DFT results

- intermediate of the gas-phase reaction Al(CH3CH(CH3)O)(CH3)2 + SiH(OSiH3)3 → Al(Si(OSiH3)3)(CH3)2 + CH3CH(CH3)OH, singlet, whose only reacting bonds are the old Al-O and the new H-O; second reactant: a molecular model of a hydride; surface modeled: silica: ωB97X-D3(BJ) relative entropy at 298 K and 1 bar (vs. separated reactants) -215.2 J/(mol K), internuclear distance R(Al–O) of the additional bond between the two reactant fragments 1.85 Å, Mayer bond order of the additional Al–O bond between the two reactants 0.65, Hirshfeld fragment charge (first reactant) 0.18 e
- intermediate in the gas-phase exchange of ligands between ScCl3 and SiH2Cl2 to give ScHCl2 and SiHCl3, spin multiplicity 1, containing both the breaking and the forming bonds: ωB97X-D3(BJ) relative entropy at 298 K and 1 bar (vs. separated reactants) -168.3 J/(mol K), internuclear distance R(Sc–Si) of the additional bond between the two reactant fragments 2.82 Å, Mayer bond order of the additional Sc–Si bond between the two reactants 0.20, internuclear distance R(Sc–Cl) of the additional bond between the two reactant fragments 2.55 Å, Mayer bond order of the additional Sc–Cl bond between the two reactants 0.48, Hirshfeld fragment charge (first reactant) -0.02 e
- post-reaction complex of the ligand exchange Al(C2H5)3 + Al(CH3)3 → Al(C2H5)2(CH3) + Al(C2H5)(CH3)2 in the gas phase, singlet state: ωB97X-D3(BJ) relative entropy at 298 K and 1 bar (vs. separated reactants) -199.0 J/(mol K), r(Al–Al) for the extra bond between the two reactant fragments 2.55 Å, Mayer bond index of the additional Al–Al bond between the reactant fragments 0.24, internuclear distance R(Al–C) of the additional bond between the two reactant fragments 2.12 Å, Mayer bond order of the additional Al–C bond between the two reactants 0.62, Hirshfeld fragment charge (first reactant) -0.14 e
- gas-phase encounter complex of MoO2Br2 and Si(CH3)(OSiH3)3 leading to MoO2(CH3)Br and SiBr(OSiH3)3, singlet; second reactant: a molecular model of a methyl; surface modeled: a low-k organosilicate: ωB97X-D3(BJ) relative entropy at 298 K and 1 bar (vs. separated reactants) -189.5 J/(mol K), internuclear distance R(Mo–O) of the additional bond between the two reactant fragments 2.40 Å, Mayer bond order of the additional Mo–O bond between the two reactants 0.18, Hirshfeld fragment charge (first reactant) 0.01 e
- gas-phase InCl3 + SiH3 abstraction product complex before separation into InCl2 and SiH3Cl, S = 1/2: ωB97X-D3(BJ) relative entropy at 298 K and 1 bar (vs. separated reactants) -125.7 J/(mol K), Hirshfeld fragment charge (first reactant) -0.19 e, sum of atomic spin populations over the first reactant 0.99
- the reactant complex of the gas-phase abstraction BBr3 + SiCl3 → BBr2 + SiBrCl3, doublet: ωB97X-D3(BJ) relative entropy at 298 K and 1 bar (vs. separated reactants) -176.3 J/(mol K), internuclear distance R(B–Si) of the additional bond between the two reactant fragments 2.19 Å, Mayer bond order of the additional B–Si bond between the two reactants 0.54, Hirshfeld fragment charge (first reactant) -0.09 e, sum of atomic spin populations over the first reactant 0.62
- intermediate of the gas-phase ligand exchange Ir(MeCp)(chd) + AlH3 → IrH(chd) + AlH2(MeCp), singlet, with both the old and the new bonds; chd: 1,3-cyclohexadiene: ωB97X-D3(BJ) relative entropy at 298 K and 1 bar (vs. separated reactants) -166.8 J/(mol K), internuclear distance R(Ir–Al) of the additional bond between the two reactant fragments 2.40 Å, Mayer bond order of the additional Ir–Al bond between the two reactants 0.61, internuclear distance R(Ir–H) of the additional bond between the two reactant fragments 1.72 Å, Mayer bond order of the additional Ir–H bond between the two reactants 0.49, Hirshfeld fragment charge (first reactant) -0.09 e
- intermediate in the gas-phase exchange of ligands between Ti(CH3)Cl3 and AlH3 to give TiHCl3 and AlH2(CH3), spin multiplicity 1, containing both the breaking and the forming bonds: ωB97X-D3(BJ) relative entropy at 298 K and 1 bar (vs. separated reactants) -149.7 J/(mol K), internuclear distance R(Ti–Al) of the additional bond between the two reactant fragments 2.80 Å, Mayer bond order of the additional Ti–Al bond between the two reactants 0.32, internuclear distance R(H–Al) of the additional bond between the two reactant fragments 2.01 Å, Mayer bond order of the additional H–Al bond between the two reactants 0.13, Hirshfeld fragment charge (first reactant) 0.04 e
- reactant-side complex (gas-phase ligand exchange, BCl3 + Al(C2H5)3 → BCl2CH2CH3 + Al(C2H5)2Cl), singlet state: ωB97X-D3(BJ) relative entropy at 298 K and 1 bar (vs. separated reactants) -162.5 J/(mol K), Hirshfeld fragment charge (first reactant) 0.20 e
- reactant complex of the gas-phase reaction Al(CH3CH(CH3)O)(CH3)2 + SiH3OSiOSiH3 → Al(Si(CH3)(OSiH3)2)(CH3CH(CH3)O)(CH3), singlet; second reactant: a molecular model of a twofold Si, which is a silylene; surface modeled: silica: ωB97X-D3(BJ) relative entropy at 298 K and 1 bar (vs. separated reactants) -212.0 J/(mol K), internuclear distance R(Al–O) of the additional bond between the two reactant fragments 1.90 Å, Mayer bond order of the additional Al–O bond between the two reactants 0.54, internuclear distance R(O–Si) of the additional bond between the two reactant fragments 1.93 Å, Mayer bond order of the additional O–Si bond between the two reactants 0.56, Hirshfeld fragment charge (first reactant) 0.01 e
- post-reaction complex of the ligand exchange Ni(CH2CHCH2)2 + SiH2Cl2 → Ni(CH2CHCH2)Cl + SiH2ClCH2CHCH2 in the gas phase, singlet state: ωB97X-D3(BJ) relative entropy at 298 K and 1 bar (vs. separated reactants) -159.1 J/(mol K), Hirshfeld fragment charge (first reactant) 0.28 e
- an intermediate of the gas-phase ligand exchange TaF5 + Al(C2H5)3 → Ta(C2H5)F4 + Al(C2H5)2F, singlet, with both the old and the new bonds: ωB97X-D3(BJ) relative entropy at 298 K and 1 bar (vs. separated reactants) -192.8 J/(mol K), Hirshfeld fragment charge (first reactant) -0.10 e
- prereactive complex in the gas-phase abstraction reaction of TaI5 with SiH3 forming TaI4 and SiH3I, S = 1/2: ωB97X-D3(BJ) relative entropy at 298 K and 1 bar (vs. separated reactants) -143.7 J/(mol K), internuclear distance R(Ta–Si) of the additional bond between the two reactant fragments 3.40 Å, Mayer bond order of the additional Ta–Si bond between the two reactants 0.18, internuclear distance R(Ta–H) of the additional bond between the two reactant fragments 2.13 Å, Mayer bond order of the additional Ta–H bond between the two reactants 0.22, Hirshfeld fragment charge (first reactant) -0.04 e
- product complex of the gas-phase ligand exchange InCp + AlCl3 → InCl + AlCpCl2, singlet state: ωB97X-D3(BJ) relative entropy at 298 K and 1 bar (vs. separated reactants) -146.5 J/(mol K), internuclear distance R(In–Cl) of the additional bond between the two reactant fragments 2.88 Å, Mayer bond order of the additional In–Cl bond between the two reactants 0.28, Hirshfeld fragment charge (first reactant) 0.30 e
- gas-phase encounter complex of HfI4 and SiH(NH2)3 leading to HfHI3 and SiI(NH2)3, singlet; second reactant: a molecular model of a hydride on nitride; surface modeled: silicon nitride: ωB97X-D3(BJ) relative entropy at 298 K and 1 bar (vs. separated reactants) -176.5 J/(mol K), internuclear distance R(Hf–N) of the additional bond between the two reactant fragments 2.34 Å, Mayer bond order of the additional Hf–N bond between the two reactants 0.46, internuclear distance R(Hf–Si) of the additional bond between the two reactant fragments 2.99 Å, Mayer bond order of the additional Hf–Si bond between the two reactants 0.22, Hirshfeld fragment charge (first reactant) -0.28 e
- product complex of the gas-phase ligand exchange Rh(C2H4)2(acac) + AlH3 → RhH(C2H4)2 + AlH2(acac), singlet; acac: acetylacetonate: ωB97X-D3(BJ) relative entropy at 298 K and 1 bar (vs. separated reactants) -150.5 J/(mol K), internuclear distance R(Rh–Al) of the additional bond between the two reactant fragments 2.45 Å, Mayer bond order of the additional Rh–Al bond between the two reactants 0.50, internuclear distance R(Rh–H) of the additional bond between the two reactant fragments 1.73 Å, Mayer bond order of the additional Rh–H bond between the two reactants 0.42, internuclear distance R(C–Al) of the additional bond between the two reactant fragments 2.72 Å